Calculated properties

At the HSE06 hybrid DFT level, a Si dangling bond (backed by one Ge, one O and one Si) near the interface of HfO2/SiO2 on Si0.75Ge0.25(001) strained to Si (0.6 Å into the Si0.75Ge0.25 from interface 1, the upper (001) face of Si0.75Ge0.25 against SiO2, total charge -1, reaction: Si-H + H in a bond of the channel → bare Si + H2) (remark: one path at one site in one model; the bonds that change differ from those named; an end point may not be fully relaxed; more than one step, with one saddle converged; this method missed its lab check) shows an energy of the transition state relative to the neutral dangling bond alone, H2 in the gas and an electron at the conduction edge of Si0.75Ge0.25 of 1.14 eV.